First-principles data

Task: estimate the HSE06 hybrid DFT result for a Si vacancy with added 4 H near the interface of HfO2/SiO2 on Si(001) (3.0 Å into the Si from interface 1, the upper (001) face of Si against SiO2) (remark: one site in one model; shallow levels aren't counted).
Answer: thermodynamically stable charge state across the entire band gap of Si 0.00 e

Q: What does HISS give for an O vacancy with added Cl near the interface of Al2O3 on Si(001) (0.2 Å into the amorphous Al2O3 from interface 1, the upper (001) face of Si against Al2O3) (remark: one site in one model; shallow levels aren't counted)?
A: The thermodynamically stable charge state across the entire band gap of Si is 1 e.